DFT results

With r2SCAN ΔSCF on r2SCAN+rVV10 geometries, we obtain for a surface Si atom (bonded to 3 Si, and to O of the adsorbate; 0.3 Å below the adsorbate-free surface's top heavy atom) beside the adsorbed product of the step MoO2Cl2 → MoO2Cl* + Cl* on pristine p(2×2)-reconstructed Si(100) with buckled dimers (adsorbed at an areal density of 0.85/nm²) (remark: its lab check passed, but had no case like this; the product may have lower forms; less sure, as electrons probably drifted into a level that the hole pulls down) a BE(Si 2p3/2) relative to E_vac of the surface prior to adsorption (single-line experimental calibration) of 105.08 eV, a ΔBE(Si 2p3/2) vs. the substrate peak of 0.83 eV and a screening component of the substrate-referenced silicon 2p3/2 binding-energy shift of 0.23 eV.